We ran rev-vdW-DF2 on the band of the Si-O stretch of OH bonded to Si (mixed with the bend of OH bonded to Si; motion of the slab's own bonds; 4 modes per cell) at the reacting site before the step O-H* + Si(nPr)(OMe)3 → O-Si(nPr)(OMe)2* + MeOH on α-cristobalite SiO2(101) with 4.9 single silanols per nm² (1.6 nm² cell) (remark: not checked against measurements) and found that its infrared intensity per cell for polarization perpendicular to the surface is 280 km/mol.
When an O atom (bonded to 4 Zn; 3.01 Å from the defect) at an O vacancy (charge +2; the missing O was bonded to 4 Zn; nearest metals Zn at 2.1 Å, Zn at 2.4 Å, Zn at 2.5 Å, Zn at 2.9 Å and Ga at 3.0 Å) in amorphous GaZnO_x (Ga/Zn = 1/2) is calculated with LAK on r2SCAN geometries (remark: such values missed their lab check; a learned potential made the glass; includes a lasting rearrangement of the glass), the ¹⁷O quadrupole coupling C_Q (eQV_zz/h) is 2.83 MHz.
We ran r2SCAN-D4//ωB97X-D3(BJ) on gaseous Ir(OAc)3 (name: tris(acetato)iridium) (remark: not checked against measurements) and found that its vertical ionization energy is 7.66 eV, its adiabatic ionization energy (AIE) is 7.52 eV, its EA_ad is 1.16 eV and its vertical detachment energy of the anion is 2.69 eV.
We ran hybrid DFT (HSE06) on cubic RhZn (Pm-3m) (r2SCAN-optimized geometry) and found that its ballistic conductance per unit area across the (001) plane is 1.06 ×10¹⁵ S/m², its ballistic conductance per unit area across the (110) plane is 1.01 ×10¹⁵ S/m² and its ballistic conductance per unit area across the (111) plane is 1.01 ×10¹⁵ S/m².
We ran rev-vdW-DF2 on the band of the bend of CH bonded to two C (mixed with the skeletal bend at C bonded to two C and N; the 8th highest in wavenumber of 8 such; one mode per cell) at the reacting site after the step aniline → NHPh* + H* (aniline dissociates at a bond to H) on clean Cu(111) (cell covering 0.9 square nanometres) (remark: such values missed their lab check in r2SCAN+rVV10; the product may have lower forms) and found that its harmonic wavenumber is 725 cm⁻¹.
When a Hf_Si center in 3C-CSi is calculated with DD-RSH-CAM, the shortest Hf–C separation, defect charge 0 is 2.10 angstrom and the Hf off-site displacement, q = 0 is 0.01 angstrom.
We ran DFT (r2SCAN) on oxygen atom at a regular site near the amorphous Al2O3/amorphous InGa3Zn2O8 interface (5.2 Å into the amorphous Al2O3 from interface 1, total charge +1, reaction: O-H → H on another O, sought towards the channel's middle) (remark: one path at one site in one model; the reactants have a lower arrangement; only H's modes are counted; not checked against measurements) and found that its zero-point energy contribution to the forward reaction barrier for hydrogen (¹H) is -0.140 eV, its ZPE correction to the forward barrier (D) is -0.099 eV, its ΔZPE‡_rev (H) is -0.130 eV, its zero-point vibrational energy correction to the reverse activation barrier, deuterium isotope is -0.092 eV, its ΔE_ZPE (reaction, H) is -0.009 eV and its reaction ZPE change, products minus reactants, with D is -0.007 eV.
We ran DD-r2SCAN on a V_Zn-Li_Zn pair in B4 OZn (lowest formation energy configuration for each q) (remark: not checked against measurements) and found that its relaxation volume at charge -1, Fermi level at the top of the valence band is 0.7 Å³, its Ω_rel for q = -1 with EF at the conduction-band minimum is -1.8 Å³, its biaxial strain coefficient of the formation energy ((001) plane, tensile strain positive) in charge state -1, Fermi energy at the valence-band maximum is -2 meV/%, its minimum ∂E_form/∂ε over orientations, uniaxial tension along [100] with lateral relaxation, charge state -1, Fermi level at Ev is -1 meV/% and its max. dE_f/dε over orientations (uniaxial stress ∥ [100], tensile ε > 0, q = -1, EF = E_VBM) is 0 meV/%.
We ran LAK on r2SCAN geometries on an O atom (bonded to 1 In and 2 Ga; 3.31 Å from the defect) at an O vacancy holding one H (charge -1; as H on metal; the missing O was bonded to 3 Ga; nearest metals Ga at 1.6 Å, In at 1.8 Å, Ga at 2.1 Å, Ga at 3.1 Å and Ga at 3.4 Å) in amorphous InGaO_x (In/Ga = 1/5) (remark: such values missed their lab check; a learned potential made the glass; metals trap two of the electrons, and in HSE06 such forms are almost never as stable as charge +1) and found that its ¹⁷O quadrupole coupling C_Q (eQV_zz/h) is 4.63 MHz.
When a Zn atom (neighbours O at 1.95, 1.95, 2.13 and 2.28 Å; nearest metal Zn at 2.93 Å; 2.0 Å from the defect) at an O vacancy (charge +1; the missing O was bonded to 1 In, 1 Ga and 1 Zn; nearest metals In at 1.9 Å, Zn at 2.0 Å, Ga at 2.7 Å, Zn at 3.4 Å and Ga at 3.5 Å) in amorphous indium gallium zinc oxide with an atomic ratio of In:Ga:Zn = 1:2:1 is calculated with HSE06 on r2SCAN geometries (remark: a learned potential made the glass; it may ionize in a larger cell; this form is never the stable one in HSE06), the s-like net spin within the atom's PAW radius is 0.033 electrons, the l = 1 projected spin population in the atom's PAW augmentation sphere is 0.024 electrons and the d spin density integrated over the atom's PAW sphere is 0.003 electrons.
We ran PBE0-D3(BJ) on the gas-phase reaction Mo2O4I4 → 2 MoO2I2 (remark: not checked against measurements) and found that its reaction enthalpy for dissociation at 298 K is 29.9 kJ mol⁻¹ and its ΔrS(298 K, 1 bar) is 180 J/(mol K).
When the reaction [C6H4N3]* + Ru(EtCp)2 → EtCp* + [C6H4N3]Ru(EtCp)* (Ru(EtCp)2 = bis(ethylcyclopentadienyl)ruthenium) at a full inhibitor layer of benzotriazole (bound by benzotriazole → C6H4N3* + ½ H2; 5.0 per nm²), less one molecule per cell, on clean TiN(100) (cell footprint 1.78 nm²) is calculated with rev-vdW-DF2//r2SCAN+rVV10 (remark: not checked against measurements; from a constrained structure, not a true saddle), the apparent activation energy relative to the separated reactants is 9.00 eV and the activation energy from the adsorbed state is 9.57 eV.
When an O atom (bonded to 1 In and 2 Ga; to 2 In and 2 Ga without the defect; 2.81 Å from the defect) at an O vacancy holding one H (charge +1; as H on metal; the missing O was bonded to 2 In and 1 Ga; nearest metals Ga at 1.7 Å, In at 2.1 Å, In at 2.8 Å, Ga at 3.1 Å and Ga at 3.2 Å) in amorphous In-Ga oxide (In:Ga = 1:1) is calculated with HSE06 on r2SCAN geometries (remark: such values missed their lab check; a learned potential made the glass), the ¹⁷O quadrupole coupling C_Q (eQV_zz/h) is 5.12 MHz.
We ran LAK on r2SCAN geometries on an In atom (with a share of the trapped electrons; neighbours O at 2.15, 2.21, 2.24 and 2.62 Å; nearest metal Zn at 2.62 Å; 3.01 Å from the defect) at interstitial H (charge -1; as a hydroxyl; nearest metals Zn at 2.3 Å, Zn at 2.6 Å, Zn at 2.6 Å, Zn at 2.6 Å and Zn at 2.7 Å) in amorphous InZnO_x (In/Zn = 1/2) (remark: such values missed their lab check, which had only other elements; a learned potential made the glass; it may ionize in a larger cell; metals trap two of the electrons, and in HSE06 such forms are almost never as stable as charge +1) and found that its ¹¹⁵In quadrupolar coupling constant C_Q is -252 MHz and its asymmetry parameter of the nuclear quadrupole interaction is 0.57.
We ran scalar-relativistic r2SCAN on an isolated pair of neutral Li and Sc atoms (lowest electronic state found, positive if the Sc end is positive) and found that its dipole moment at R = 0.3 Å is 0.48 D, its dipole moment at R = 0.35 Å is 0.47 D, its dipole moment at R = 0.4 Å is 0.49 D, its dipole moment at R = 0.45 Å is 0.50 D, its dipole moment at R = 0.5 Å is 0.49 D and its dipole moment at R = 0.6 Å is 3.09 D.
We ran TASK on the Si_C defect near the polar-face SiO2/4H-SiC interface (z = 3.0 Å on the 4H-SiC side of interface 2 (C-face (000-1) 4H-SiC against SiO2), bonded to 4 Si atoms) (remark: one site in one model; shallow levels aren't counted) and found that its q(EF = E_VBM), 4H-SiC is 1 e and its equilibrium defect charge with EF aligned to the bottom of the conduction band of 4H-SiC is -2 e.
We ran transition-state theory on HSE06-D3(BJ)//r2SCAN+rVV10 on the reaction O-H* + RuCp2 → O-Ru(C5H5)* + CpH (RuCp2 = bis(cyclopentadienyl)ruthenium) on Cu2O(100) with 5.6 bridging OH per nm² (a model of copper's native oxide) (1.43 nm² cell, gas at 10 Pa) (remark: r2SCAN+rVV10 missed its lab check on sticking probabilities; with estimated vibrations) and found that its decadic logarithm of the rate coefficient in s⁻¹ for reaction out of the adsorbed state at 250 °C is -9.1.
When tetragonal TeTl (I4/mcm) (r2SCAN-optimized geometry) is calculated with LAK (remark: without dispersion, so weakly bound layers or chains may lie too far apart), the average carrier speed at the Fermi level is 5.77 ×10⁵ m/s.
When the reaction Rh(cod)* + O* → Rh(cyclo[CH2CH2CHCHCH2CHCHCH])* + OH* on Rh(111) (cod: 1,5-cyclooctadiene) is calculated with r2SCAN+rVV10//rev-vdW-DF2 (remark: the same calculation in rev-vdW-DF2 missed its lab check; the slab's lower magnetic state isn't used), the activation barrier with respect to the separately adsorbed reactants is 1.39 eV.
When gaseous InMe2(CH2Ph) (name: (benzyl)dimethylindium) is calculated with ωB97X-D3(BJ), the vibrational zero-point energy is 5.162 eV.
When a Ga atom (bonded to 4 O; 2.60 Å from the defect) at interstitial H (charge +1; as a hydroxyl; nearest metals Zn at 2.4 Å, In at 2.6 Å, Ga at 2.6 Å, In at 2.8 Å and In at 2.9 Å) in InGaZnO4 (amorphous, quench rate = 270 K/ps) is calculated with DFT (r2SCAN) (remark: such values missed their lab check; a learned potential made the glass), the ⁷¹Ga NMR quadrupolar coupling parameter C_Q is 17.4 MHz and the asymmetry parameter of the nuclear quadrupole interaction is 0.55.
We ran LAK on r2SCAN geometries on Se-substituted InAs (F-43m, As-site dopant fraction 6.25%, dopant concentration 1.1×10²¹ cm⁻³) (neutral dopants in a periodic supercell, lattice constants fixed at the undoped r2SCAN+rVV10 values, without SOC) (remark: not checked against measurements) and found that its shift of the valence band maximum on doping, referenced to the host atomic cores is -0.121 eV, its VBM spectral weight is 97 %, its Se share of the VB edge is 2.7 %, its EC(doped) − EC(undoped) with the host cores aligned is -0.146 eV, its retained spectral weight at the conduction band minimum (CBM) is 99 % and its Se-projected weight of the conduction-band edge is 2.5 %.
We ran DFT (PBEsol) on Al- and Ta-codoped o-HfO2 (Pca2₁), Al at 12.5% and Ta at 12.5% of the cation sublattice (unstressed, disorder represented by a single Hf24Al4Ta4O64 quasirandom cell) (remark: the cell is held, and may deform if free) and found that its mean static k value at fixed strain is 25.1, its κ along the long axis a (static, fixed strain) is 19.5, its clamped static relative permittivity along b is 27.9 and its static dielectric constant along the polar c axis at fixed strain is 27.9.
We ran r2SCAN-D4//ωB97X-D3(BJ) on gaseous Zr(OiPr) (name: isopropoxozirconium) (remark: not checked against measurements) and found that its vertical ionization energy is 5.66 eV, its adiabatic ionization energy (AIE) is 5.61 eV, its vertical electron affinity (VEA) is 0.39 eV, its EA_ad is 0.51 eV and its vertical detachment energy of the anion is 0.61 eV.
We ran r2SCAN ΔSCF on r2SCAN+rVV10 geometries on a Hf atom (in C6H18HfN3; bonded to 3 N, and to O of the surface) of the adsorbed product of the step O-H* + Hf(NMe2)4 → O-Hf(NMe2)3* + HNMe2 on GaAs(110) with coadsorbed OH and H, one on each first-layer Ga and As atom, respectively (surface concentration Γ = 0.74 nm⁻²) (remark: its lab check passed, but had no case like this; the surface is metastable, as it has a lower form; its calibration, in a metal, may not carry over; the product may have lower forms; less sure for a transition metal in a compound) and found that its hafnium 4f7/2 ionisation energy referred to the adsorbate-free surface's vacuum level after calibration against a single measured line is 19.87 eV.
We ran HISS on O vacancy with added H near the amorphous SiO2/amorphous InGaZnO4 interface (model 2) (d_int = 3.4 Å (in a-InGaZnO4, from interface #2)) (remark: one site in one model; shallow levels aren't counted; the passivant doesn't stay bonded at the defect; includes a wider rearrangement of the stack; its depth differs with its charge) and found that its stable charge state at the VBM of amorphous InGaZnO4 is 3 e and its equilibrium charge state at EF = EC in a-InGaZnO4 is 1 e.
We ran r2SCAN-D4//ωB97X-D3(BJ) on gaseous ZrH2F (name: fluorodihydridozirconium) (remark: not checked against measurements; a ground state's spin is unsure) and found that its EA_ad is 0.83 eV and its vertical detachment energy of the anion is 0.96 eV.
When Ni(cyclo[CCHCHCHCH]) adsorbed on Al/Ni-terminated NiAl(110) precovered with 3.2 I per nm² (0.94 nm² of surface per periodic cell) is calculated with r2SCAN+rVV10//rev-vdW-DF2 (remark: the same calculation in rev-vdW-DF2 missed its lab check on clean surfaces; it binds differently on the clean surface), the change in adsorbate binding energy from the clean surface (positive = weakened, negative = strengthened) is -0.31 eV.
We ran DFT (PBEsol) on diffusion of the Si self-interstitial along the coincidence interface of tetragonal MoSi2(110) with N-terminated WC-type TaN(0001) (4:9 coincidence cell, rotation angle 0.1°, TaN strained by 2.8% and 2.5%) (remark: the same calculation in r2SCAN missed its lab check; an idealized interface) and found that its energy change on moving the defect from bulk MoSi2 to the boundary (negative if energetically favourable) is -6.52 eV.
When single Hf atom on free-standing ML 1T-PtSe2 with a top-bottom Se vacancy pair at the shortest possible separation is calculated with RPBE on r2SCAN+rVV10 geometries (remark: the same calculation in r2SCAN+rVV10 missed its lab check), the transition-state energy for penetration relative to the free atom is -6.03 eV.
When an O atom (bonded to 3 In and 1 Zn; 3.36 Å from the defect) at an O vacancy (charge +2; the missing O was bonded to 2 In and 2 Zn; nearest metals In at 2.0 Å, Zn at 2.3 Å, Zn at 2.3 Å, In at 3.0 Å and Zn at 3.4 Å) in amorphous indium gallium zinc oxide with an atomic ratio of In:Ga:Zn = 3:1:1 is calculated with DFT (r2SCAN) (remark: not checked against measurements; a learned potential made the glass; includes a lasting rearrangement of the glass; without the cell's charged background, about 0.2 eV higher per unit of positive charge; with the core hole its sign may differ), the O 1s BE shift (initial state only) vs. mean O BE of the defect-free film is 0.04 eV and the change in the atom's initial-state O 1s binding energy on introducing the defect is -0.09 eV.
We ran LAK on r2SCAN geometries on an O atom (bonded to 4 In at 2.11 to 2.32 Å) in amorphous In-Ga-Zn oxide (In:Ga:Zn = 5:1:6) (defect-free, quenched sample 1) (remark: such values missed their lab check; a learned potential made the glass) and found that its ¹⁷O quadrupole coupling C_Q (eQV_zz/h) is -2.42 MHz.